Simulation summary

crystal	space group	case	functional	remark	result
α-aluminium oxide	-	calcium-carbon pair (Ca_{Al}–C_{O}), charge 0, spin 1/2, about C1 symmetry, nucleus: O with 1 C at 1.51 Å and 3 Al at 1.86 to 2.20 Å, 1.51 Å from the atom with the most spin	r²SCAN on HSE06 geometries	this charge is never the stable one; in a test radical the isotropic part was over 25% off the all-electron value	isotropic part of the ¹⁷O hyperfine tensor -16.4 MHz; ¹⁷O anisotropic HFCC A_aniso (A∥ = A_iso + 2A_aniso) -10.1 MHz
monoclinic HfO2	P21/c	Lu on Hf's site next to Ti on Hf's site, charge 0, spin 1/2, about C1 symmetry, nucleus: O with 3 Hf at 2.04 to 2.15 Å, 2.74 Å from the atom with the most spin	DFT-HSE06	-	isotropic part of the ¹⁷O hyperfine tensor -6.21 MHz; ¹⁷O anisotropic HFCC A_aniso (A∥ = A_iso + 2A_aniso) -6.29 MHz; e²qQ/h for ¹⁷O 0.78 MHz; asymmetry of the EFG tensor 0.52; spin density integrated over the atom's Voronoi cell 0.035 electrons; site-projected net spin of s character (PAW sphere) 0.001 electrons
ordered Hf₀.₅Zr₀.₅O₂	Pc	nitrogen-fluorine pair (N_{O}–F_{O}), polar orthorhombic phase, Hf and Zr in alternate (001) planes, charge -1, spin 1/2, on the O site with 1 Hf and 2 Zr at a mean 2.11 Å and the O site with 2 Hf and 2 Zr at a mean 2.19 Å, about C1 symmetry, nucleus: O with 2 Hf at 2.13 to 2.18 Å and 2 Zr at 2.14 to 2.18 Å, 2.18 Å from the atom with the most spin	r²SCAN on HSE06 geometries	in a test radical the isotropic part was over 25% off the all-electron value	isotropic part of the ¹⁷O hyperfine tensor -7.01 MHz; ¹⁷O anisotropic HFCC A_aniso (A∥ = A_iso + 2A_aniso) -6.40 MHz
monoclinic zirconium oxide	-	silicon-nitrogen pair (Si_{Zr}–N_{O}), charge +2, spin 1/2, on the O site with 3 Zr at a mean 2.09 Å, about C1 symmetry, nucleus: O with 3 Zr at 2.05 to 2.13 Å, 2.66 Å from the atom with the most spin	PBEsol on HSE06 geometries	-	isotropic part of the ¹⁷O hyperfine tensor -12.2 MHz; ¹⁷O anisotropic HFCC A_aniso (A∥ = A_iso + 2A_aniso) -3.44 MHz; e²qQ/h for ¹⁷O -0.94 MHz; spin density integrated over the atom's Voronoi cell 0.024 electrons